DFT results

When a (11-20) film of Y4C2Te (about 7 Å thick (on the ordered crystal's own axes), with Se for the outermost Te) is calculated with DFT-HSE06 (remark: doubtful), the work function is 2.69 eV. We ran SevenNet-l3i5 (machine-learned potential) on La₁₀Co₂InSn intermetallic [#139] and found that its volume is 30.2 Å³/atom.